Relaxed structures from a DFT study of Mo on Ti's site at the prismatic ⟨a⟩ edge dislocation in Ti (P63/mmc)

They can include metastable forms and reference structures, such as a clean host or a free molecule. Learned potentials proposed many of the starting structures, and made any amorphous part.

The defect in the dipole's cell (MoTi647), relaxed in PBEsol with the first 420 atoms held:
648
Lattice="39.0903 0 0 1.3669 30.2865 0 0 0 9.1859" pbc="T T T"
Ti 23.411 1.481 0.001
Ti 20.424 1.571 0.001
Ti 2.349 1.72 0.001
Ti 17.387 1.731 0.001
Ti 5.351 1.794 0.001
Ti 8.366 1.8 0.001
Ti 11.387 1.804 0.001
Ti 14.396 1.802 0.001
Ti 24.913 3.932 0.001
Ti 27.893 3.876 0.001
Ti 21.937 4.013 0.001
Ti 36.849 3.979 0.001
Ti 0.764 4.079 0.001
Ti 18.945 4.115 0.001
Ti 3.854 4.269 0.001
Ti 6.862 4.295 0.001
Ti 9.87 4.295 0.001
Ti 12.877 4.305 0.001
Ti 15.878 4.289 0.001
Ti 26.432 6.398 0.001
Ti 29.382 6.362 0.001
Ti 32.337 6.375 0.001
Ti 35.302 6.436 0.001
Ti 23.477 6.478 0.001
Ti 38.282 6.525 0.001
Ti 2.228 6.642 0.002
Ti 20.506 6.574 0.001
Ti 17.483 6.685 0.001
Ti 5.391 6.898 0.001
Ti 8.375 6.884 0.002
Ti 11.351 6.891 0.001
Ti 14.333 6.92 0.001
Ti 27.943 8.894 0.002
Ti 30.827 8.877 0.002
Ti 33.71 8.913 0.002
Ti 25.071 8.961 0.001
Ti 36.578 9 0.001
Ti 22.211 9.059 0.001
Ti 39.423 9.109 0.001
Ti 19.377 9.171 0.001
Ti 3.113 9.296 0.001
Ti 16.602 9.344 0.001
Ti 5.839 9.607 0.001
Ti 8.523 9.632 0
Ti 11.192 9.638 0.001
Ti 13.875 9.627 0
Ti 29.385 11.42 0.002
Ti 32.224 11.43 0.001
Ti 26.554 11.479 0.002
Ti 35.054 11.508 0.001
Ti 23.729 11.575 0.001
Ti 37.869 11.627 0.001
Ti 20.923 11.703 0.001
Ti 1.561 11.802 0.001
Ti 18.141 11.864 0.001
Ti 4.327 12.024 0.001
Ti 15.372 12.058 0
Ti 7.117 12.158 0
Ti 9.85 12.176 0
Ti 12.583 12.172 0
Ti 25.189 14.102 0.001
Ti 22.401 14.231 0.001
Ti 19.621 14.385 0.001
Ti 2.85 14.49 0
Ti 16.836 14.532 0
Ti 5.649 14.619 0
Ti 14.035 14.642 0
Ti 8.451 14.713 0
Ti 11.234 14.721 0
Ti 23.858 16.759 0.001
Ti 21.082 16.904 0.001
Ti 18.288 17.035 0.001
Ti 15.478 17.134 0
Ti 7.008 17.199 0
Ti 12.66 17.216 0
Ti 9.834 17.254 0
Ti 22.557 19.407 0.001
Ti 19.756 19.527 0.001
Ti 16.933 19.626 0.001
Ti 8.393 19.742 0
Ti 14.098 19.705 0
Ti 11.25 19.751 0
Ti 21.252 21.999 0.001
Ti 18.423 22.095 0.001
Ti 6.919 22.209 0
Ti 9.806 22.24 0
Ti 12.693 22.23 0
Ti 15.567 22.177 0
Ti 17.145 24.63 0.001
Ti 20.098 24.551 0.001
Ti 8.299 24.703 0.001
Ti 11.252 24.716 0.001
Ti 14.201 24.69 0
Ti 21.702 26.948 0.001
Ti 6.763 27.138 0.001
Ti 15.732 27.129 0.001
Ti 18.709 27.059 0.001
Ti 9.754 27.17 0.001
Ti 12.748 27.167 0.001
Ti 23.264 29.322 0.001
Ti 20.234 29.476 0.001
Ti 5.241 29.573 0.001
Ti 8.236 29.614 0.001
Ti 11.249 29.623 0.001
Ti 14.257 29.614 0.001
Ti 17.243 29.571 0.001
Ti 21.884 0.766 2.297
Ti 18.854 0.921 2.297
Ti 3.864 1.004 2.298
Ti 6.856 1.041 2.298
Ti 9.875 1.048 2.298
Ti 12.889 1.037 2.298
Ti 15.872 0.995 2.297
Ti 26.385 3.129 2.298
Ti 23.403 3.187 2.298
Ti 20.412 3.292 2.297
Ti 38.373 3.281 2.298
Ti 2.346 3.454 2.298
Ti 5.339 3.489 2.298
Ti 8.357 3.471 2.298
Ti 11.383 3.473 2.298
Ti 14.395 3.491 2.297
Ti 17.376 3.454 2.297
Ti 24.949 5.619 2.298
Ti 27.9 5.572 2.298
Ti 30.854 5.567 2.298
Ti 33.814 5.604 2.298
Ti 22 5.694 2.297
Ti 36.776 5.669 2.298
Ti 0.678 5.772 2.298
Ti 19.022 5.796 2.297
Ti 3.771 5.925 2.298
Ti 6.843 5.861 2.298
Ti 9.865 5.852 2.298
Ti 12.887 5.869 2.298
Ti 15.95 5.94 2.297
Ti 29.377 8.042 2.298
Ti 23.627 8.146 2.298
Ti 26.494 8.072 2.298
Ti 32.266 8.056 2.298
Ti 35.148 8.111 2.298
Ti 20.787 8.239 2.297
Ti 38.002 8.199 2.298
Ti 1.756 8.311 2.298
Ti 7.156 8.42 2.299
Ti 9.861 8.409 2.297
Ti 12.566 8.43 2.298
Ti 17.958 8.35 2.297
Ti 4.507 8.522 2.297
Ti 15.214 8.545 2.297
Ti 27.948 10.547 2.298
Ti 30.805 10.533 2.298
Ti 25.107 10.613 2.298
Ti 33.66 10.571 2.298
Ti 22.278 10.708 2.297
Ti 36.501 10.655 2.298
Ti 19.467 10.822 2.297
Ti 39.325 10.765 2.298
Ti 3.027 10.933 2.298
Ti 8.491 11.031 2.296
Ti 11.216 11.036 2.297
Ti 16.682 10.976 2.297
Ti 5.783 11.106 2.297
Ti 13.925 11.126 2.296
Ti 26.55 13.103 2.298
Ti 23.738 13.198 2.298
Ti 20.94 13.322 2.297
Ti 1.539 13.408 2.297
Ti 18.159 13.468 2.297
Ti 4.312 13.583 2.297
Ti 15.382 13.616 2.296
Ti 7.101 13.678 2.296
Ti 9.845 13.676 2.296
Ti 12.59 13.691 2.296
Ti 25.184 15.696 2.298
Ti 22.398 15.835 2.297
Ti 19.62 15.993 2.297
Ti 16.836 16.133 2.297
Ti 5.642 16.208 2.297
Ti 14.029 16.231 2.296
Ti 8.444 16.283 2.297
Ti 11.225 16.29 2.296
Ti 21.103 18.517 2.297
Ti 18.306 18.656 2.297
Ti 6.988 18.82 2.297
Ti 12.653 18.835 2.297
Ti 15.484 18.76 2.297
Ti 9.82 18.866 2.297
Ti 19.839 21.173 2.297
Ti 16.987 21.277 2.297
Ti 8.358 21.395 2.297
Ti 11.242 21.402 2.297
Ti 14.12 21.357 2.297
Ti 21.61 23.662 2.297
Ti 15.668 23.847 2.297
Ti 18.626 23.76 2.297
Ti 6.816 23.886 2.297
Ti 9.772 23.919 2.297
Ti 12.721 23.905 2.297
Ti 20.179 26.227 2.297
Ti 17.201 26.312 2.297
Ti 8.265 26.399 2.297
Ti 11.247 26.414 2.297
Ti 14.226 26.38 2.297
Ti 21.695 28.668 2.297
Ti 6.75 28.849 2.297
Ti 15.731 28.833 2.297
Ti 18.706 28.764 2.297
Ti 9.744 28.885 2.297
Ti 12.745 28.879 2.297
Ti 23.411 1.481 4.594
Ti 20.424 1.571 4.594
Ti 2.349 1.72 4.594
Ti 17.387 1.73 4.594
Ti 5.351 1.794 4.594
Ti 8.366 1.8 4.594
Ti 11.387 1.803 4.594
Ti 14.396 1.802 4.594
Ti 24.913 3.932 4.594
Ti 27.893 3.875 4.594
Ti 21.937 4.013 4.594
Ti 36.849 3.979 4.594
Ti 0.764 4.079 4.594
Ti 18.945 4.115 4.594
Ti 3.854 4.269 4.594
Ti 6.862 4.295 4.594
Ti 9.87 4.295 4.594
Ti 12.877 4.305 4.594
Ti 15.878 4.289 4.594
Ti 26.432 6.398 4.594
Ti 29.382 6.362 4.594
Ti 32.337 6.375 4.594
Ti 35.302 6.436 4.594
Ti 23.477 6.478 4.594
Ti 38.282 6.525 4.594
Ti 2.228 6.642 4.595
Ti 20.506 6.574 4.594
Ti 17.483 6.685 4.594
Ti 5.39 6.898 4.594
Ti 8.375 6.884 4.595
Ti 11.351 6.89 4.594
Ti 14.332 6.92 4.594
Ti 27.943 8.894 4.594
Ti 30.827 8.877 4.595
Ti 33.71 8.913 4.595
Ti 25.071 8.961 4.594
Ti 36.578 9 4.594
Ti 22.211 9.059 4.594
Ti 39.423 9.109 4.594
Ti 19.377 9.171 4.594
Ti 3.113 9.296 4.594
Ti 16.602 9.344 4.594
Ti 5.839 9.607 4.594
Ti 8.523 9.632 4.593
Ti 11.192 9.638 4.594
Ti 13.875 9.628 4.593
Ti 29.385 11.419 4.595
Ti 32.224 11.43 4.594
Ti 26.554 11.479 4.594
Ti 35.054 11.508 4.594
Ti 23.729 11.575 4.594
Ti 37.869 11.626 4.594
Ti 20.923 11.703 4.594
Ti 1.561 11.802 4.594
Ti 18.142 11.864 4.594
Ti 4.327 12.024 4.593
Ti 15.372 12.058 4.593
Ti 7.117 12.158 4.593
Ti 9.85 12.176 4.593
Ti 12.583 12.172 4.593
Ti 25.189 14.102 4.594
Ti 22.401 14.23 4.594
Ti 19.621 14.385 4.594
Ti 2.85 14.49 4.593
Ti 16.836 14.532 4.593
Ti 5.649 14.619 4.593
Ti 14.035 14.642 4.593
Ti 8.451 14.714 4.593
Ti 11.234 14.721 4.593
Ti 23.858 16.759 4.594
Ti 21.082 16.904 4.594
Ti 18.288 17.035 4.594
Ti 15.478 17.134 4.593
Ti 7.008 17.199 4.593
Ti 12.66 17.216 4.593
Ti 9.834 17.254 4.593
Ti 22.557 19.407 4.594
Ti 19.756 19.527 4.594
Ti 16.933 19.626 4.593
Ti 8.393 19.742 4.593
Ti 14.098 19.705 4.593
Ti 11.25 19.751 4.593
Ti 21.252 21.999 4.594
Ti 18.423 22.095 4.593
Ti 6.919 22.209 4.593
Ti 9.806 22.24 4.593
Ti 12.693 22.23 4.593
Ti 15.567 22.177 4.593
Ti 17.145 24.63 4.593
Ti 20.098 24.551 4.594
Ti 8.299 24.703 4.593
Ti 11.252 24.716 4.593
Ti 14.201 24.69 4.593
Ti 21.702 26.948 4.594
Ti 6.763 27.138 4.594
Ti 15.732 27.129 4.594
Ti 18.709 27.059 4.594
Ti 9.754 27.17 4.594
Ti 12.748 27.167 4.594
Ti 23.264 29.322 4.594
Ti 20.234 29.476 4.594
Ti 5.241 29.573 4.594
Ti 8.236 29.614 4.594
Ti 11.249 29.623 4.594
Ti 14.257 29.615 4.594
Ti 17.243 29.571 4.594
Ti 21.884 0.766 6.89
Ti 18.854 0.92 6.89
Ti 3.864 1.004 6.89
Ti 6.856 1.041 6.891
Ti 9.875 1.048 6.891
Ti 12.889 1.037 6.89
Ti 15.872 0.995 6.89
Ti 26.385 3.129 6.891
Ti 23.403 3.187 6.89
Ti 20.412 3.292 6.89
Ti 38.373 3.281 6.891
Ti 2.346 3.454 6.891
Ti 5.339 3.489 6.891
Ti 8.357 3.471 6.891
Ti 11.383 3.473 6.891
Ti 14.395 3.491 6.89
Ti 17.376 3.454 6.89
Ti 24.949 5.619 6.891
Ti 27.901 5.572 6.891
Ti 30.854 5.567 6.891
Ti 33.814 5.604 6.891
Ti 22 5.694 6.89
Ti 36.776 5.669 6.891
Ti 0.678 5.773 6.891
Ti 19.022 5.796 6.89
Ti 3.771 5.925 6.891
Ti 6.843 5.861 6.89
Ti 9.865 5.852 6.891
Ti 12.887 5.869 6.891
Ti 15.95 5.94 6.89
Ti 29.377 8.042 6.891
Ti 23.627 8.146 6.891
Ti 26.494 8.072 6.891
Ti 32.266 8.056 6.891
Ti 35.148 8.111 6.891
Ti 20.787 8.239 6.89
Ti 38.002 8.199 6.891
Ti 1.756 8.311 6.891
Ti 7.156 8.42 6.893
Ti 9.861 8.409 6.89
Ti 12.566 8.43 6.89
Ti 17.958 8.35 6.89
Ti 4.507 8.522 6.89
Ti 15.214 8.545 6.89
Ti 27.948 10.547 6.891
Ti 30.805 10.533 6.891
Ti 25.107 10.613 6.891
Ti 33.66 10.571 6.891
Ti 22.278 10.708 6.89
Ti 36.501 10.655 6.891
Ti 19.467 10.822 6.89
Ti 39.325 10.765 6.891
Ti 3.027 10.933 6.891
Ti 8.491 11.031 6.889
Ti 11.216 11.037 6.89
Ti 16.682 10.977 6.89
Ti 5.783 11.106 6.89
Ti 13.925 11.126 6.889
Ti 26.55 13.103 6.891
Ti 23.738 13.198 6.891
Ti 20.94 13.322 6.89
Ti 1.539 13.408 6.89
Ti 18.159 13.468 6.89
Ti 4.312 13.583 6.89
Ti 15.382 13.616 6.889
Ti 7.101 13.678 6.889
Ti 9.845 13.676 6.89
Ti 12.59 13.691 6.889
Ti 25.184 15.696 6.891
Ti 22.398 15.835 6.89
Ti 19.62 15.993 6.89
Ti 16.835 16.133 6.89
Ti 5.642 16.209 6.89
Ti 14.029 16.231 6.89
Ti 8.444 16.283 6.89
Ti 11.226 16.29 6.89
Ti 21.103 18.517 6.89
Ti 18.306 18.656 6.89
Ti 6.988 18.82 6.89
Ti 12.653 18.835 6.89
Ti 15.484 18.76 6.89
Ti 9.82 18.866 6.89
Ti 19.839 21.173 6.89
Ti 16.987 21.277 6.89
Ti 8.358 21.395 6.89
Ti 11.242 21.402 6.89
Ti 14.12 21.357 6.89
Ti 21.61 23.662 6.89
Ti 15.668 23.847 6.89
Ti 18.626 23.76 6.89
Ti 6.816 23.886 6.89
Ti 9.772 23.919 6.89
Ti 12.721 23.905 6.89
Ti 20.179 26.227 6.89
Ti 17.201 26.312 6.89
Ti 8.265 26.399 6.89
Ti 11.247 26.414 6.89
Ti 14.226 26.38 6.89
Ti 21.695 28.668 6.89
Ti 6.75 28.849 6.89
Ti 15.731 28.832 6.89
Ti 18.706 28.764 6.89
Ti 9.744 28.885 6.89
Ti 12.745 28.879 6.89
Ti 29.391 1.38 0.005
Ti 32.384 1.401 0.001
Ti 38.385 1.56 0.003
Ti 33.858 3.906 0.004
Ti 27.992 14.006 0.003
Ti 30.799 13.983 0.003
Ti 36.377 14.16 0.004
Ti 39.159 14.318 0
Ti 26.631 16.619 0.003
Ti 32.166 16.609 0.004
Ti 1.383 16.981 0.004
Ti 4.19 17.099 0
Ti 28.06 19.137 0.008
Ti 30.754 19.174 0.016
Ti 36.196 19.325 0.029
Ti 38.986 19.452 0
Ti 5.545 19.676 0.002
Ti 26.761 21.733 0.004
Ti 24.053 21.886 -0.001
Ti 1.192 22.035 0.008
Ti 4.042 22.136 0
Ti 23.091 24.453 0.002
Ti 5.347 24.653 0.003
Ti 30.783 26.769 0.021
Ti 39.865 26.967 0.008
Ti 29.256 29.217 0.005
Ti 35.277 29.236 0.018
Ti 26.253 29.253 0.003
Ti 32.02 21.799 0.085
Ti 35.455 24.398 0.072
Ti 30.894 0.633 2.298
Ti 24.877 0.684 2.297
Ti 27.869 0.652 2.298
Ti 33.896 0.693 2.297
Ti 36.91 0.783 2.298
Ti 0.869 0.932 2.298
Ti 29.382 3.102 2.298
Ti 32.365 3.119 2.298
Ti 35.367 3.178 2.298
Ti 29.379 13.044 2.298
Ti 32.211 13.051 2.298
Ti 35.033 13.132 2.298
Ti 37.841 13.256 2.298
Ti 27.984 15.589 2.298
Ti 30.791 15.561 2.298
Ti 33.585 15.612 2.298
Ti 36.371 15.762 2.297
Ti 39.146 15.922 2.297
Ti 2.838 16.085 2.297
Ti 29.406 18.067 2.297
Ti 32.178 18.119 2.297
Ti 26.628 18.157 2.298
Ti 34.858 18.225 2.297
Ti 23.87 18.343 2.297
Ti 37.654 18.428 2.297
Ti 1.344 18.604 2.297
Ti 4.155 18.725 2.297
Ti 28.077 20.608 2.299
Ti 30.714 20.612 2.296
Ti 33.421 20.65 2.298
Ti 25.386 20.848 2.297
Ti 36.054 20.994 2.297
Ti 22.648 21.051 2.297
Ti 38.851 21.097 2.297
Ti 2.615 21.229 2.297
Ti 5.48 21.333 2.297
Ti 27.794 23.344 2.298
Ti 30.778 23.389 2.298
Ti 33.803 23.432 2.298
Ti 24.665 23.551 2.298
Ti 37.012 23.576 2.297
Ti 39.978 23.717 2.297
Ti 3.856 23.807 2.297
Ti 32.29 25.934 2.297
Ti 26.247 25.977 2.298
Ti 29.242 25.966 2.297
Ti 23.176 26.125 2.297
Ti 35.346 26.092 2.297
Ti 38.36 26.144 2.297
Ti 2.301 26.261 2.297
Ti 5.282 26.345 2.297
Ti 24.732 28.514 2.297
Ti 27.737 28.464 2.297
Ti 30.764 28.469 2.297
Ti 33.749 28.462 2.298
Ti 36.835 28.555 2.297
Ti 39.852 28.7 2.297
Ti 3.762 28.785 2.297
Ti 32.019 21.799 4.51
Ti 35.456 24.398 4.521
Ti 26.395 1.415 4.597
Ti 29.392 1.38 4.59
Ti 32.384 1.401 4.595
Ti 35.375 1.46 4.596
Ti 38.385 1.56 4.592
Ti 30.874 3.866 4.597
Ti 33.858 3.906 4.591
Ti 27.992 14.006 4.594
Ti 30.799 13.983 4.592
Ti 33.588 14.041 4.598
Ti 36.377 14.16 4.591
Ti 39.159 14.318 4.594
Ti 26.631 16.619 4.594
Ti 29.406 16.551 4.599
Ti 32.166 16.61 4.59
Ti 34.907 16.692 4.601
Ti 37.682 16.831 4.597
Ti 1.383 16.981 4.59
Ti 4.19 17.099 4.593
Ti 28.06 19.137 4.589
Ti 30.754 19.174 4.577
Ti 25.326 19.259 4.597
Ti 36.196 19.326 4.565
Ti 38.986 19.452 4.594
Ti 2.71 19.582 4.596
Ti 5.545 19.676 4.592
Ti 26.761 21.733 4.588
Ti 29.382 21.84 4.603
Ti 24.053 21.886 4.596
Ti 37.462 21.912 4.607
Ti 1.192 22.035 4.586
Ti 4.043 22.136 4.594
Ti 26.228 24.341 4.596
Ti 32.364 24.348 4.646
Ti 29.287 24.401 4.599
Ti 23.091 24.453 4.592
Ti 38.509 24.471 4.609
Ti 2.391 24.574 4.599
Ti 5.347 24.653 4.591
Ti 33.815 26.742 4.596
Ti 24.747 26.785 4.597
Ti 27.751 26.78 4.598
Ti 30.783 26.769 4.574
Ti 36.846 26.83 4.604
Ti 39.866 26.967 4.587
Ti 3.778 27.073 4.596
Ti 29.256 29.217 4.59
Ti 32.277 29.201 4.612
Ti 35.277 29.236 4.577
Ti 26.253 29.253 4.592
Ti 38.292 29.341 4.599
Ti 2.24 29.478 4.596
Ti 33.475 19.32 4.687
Ti 34.717 21.944 4.66
Ti 27.882 0.647 6.891
Ti 24.875 0.681 6.891
Ti 30.886 0.651 6.891
Ti 33.892 0.671 6.891
Ti 36.916 0.785 6.891
Ti 0.864 0.932 6.891
Ti 29.377 3.097 6.891
Ti 32.379 3.119 6.891
Ti 35.361 3.18 6.891
Ti 29.378 13.046 6.891
Ti 32.21 13.05 6.891
Ti 35.035 13.134 6.891
Ti 37.839 13.257 6.89
Ti 27.981 15.585 6.891
Ti 30.798 15.554 6.89
Ti 33.579 15.627 6.891
Ti 36.369 15.748 6.89
Ti 39.151 15.924 6.89
Ti 2.837 16.087 6.89
Ti 29.401 18.074 6.89
Ti 32.126 18.104 6.89
Ti 26.633 18.154 6.891
Ti 34.911 18.247 6.891
Ti 23.871 18.344 6.89
Ti 37.646 18.43 6.89
Ti 1.344 18.593 6.89
Ti 4.159 18.728 6.89
Ti 28.084 20.593 6.892
Ti 30.743 20.56 6.889
Ti 25.395 20.862 6.89
Ti 36.05 20.864 6.891
Ti 22.648 21.048 6.89
Ti 33.305 21.086 6.891
Ti 38.868 21.098 6.89
Ti 2.609 21.238 6.89
Ti 5.479 21.329 6.89
Ti 27.812 23.324 6.891
Ti 30.774 23.307 6.891
Ti 24.655 23.558 6.891
Ti 36.896 23.55 6.89
Mo 33.895 23.667 6.89
Ti 39.966 23.69 6.89
Ti 3.865 23.81 6.89
Ti 26.26 25.97 6.891
Ti 29.269 25.96 6.89
Ti 32.252 26.007 6.891
Ti 35.306 25.984 6.89
Ti 23.174 26.124 6.89
Ti 38.383 26.145 6.89
Ti 2.286 26.263 6.89
Ti 5.281 26.341 6.89
Ti 24.737 28.515 6.89
Ti 27.732 28.472 6.891
Ti 30.736 28.451 6.89
Ti 33.808 28.462 6.89
Ti 36.801 28.555 6.89
Ti 39.845 28.683 6.89
Ti 3.765 28.787 6.89
Ti 33.475 19.32 9.094
Ti 34.717 21.944 9.121
Ti 32.365 24.348 9.135
Ti 26.396 1.415 9.185
Ti 35.375 1.46 9.185
Ti 30.874 3.866 9.184
Ti 33.588 14.041 9.183
Ti 29.406 16.551 9.182
Ti 34.907 16.692 9.18
Ti 37.682 16.831 9.183
Ti 25.326 19.259 9.184
Ti 2.711 19.582 9.184
Ti 29.382 21.84 9.178
Ti 37.462 21.911 9.173
Ti 26.228 24.341 9.185
Ti 29.287 24.401 9.182
Ti 38.509 24.471 9.171
Ti 2.391 24.574 9.181
Ti 33.815 26.743 9.185
Ti 24.747 26.785 9.184
Ti 27.751 26.78 9.183
Ti 36.846 26.83 9.177
Ti 3.778 27.073 9.184
Ti 32.277 29.201 9.169
Ti 38.292 29.341 9.181
Ti 2.24 29.478 9.185
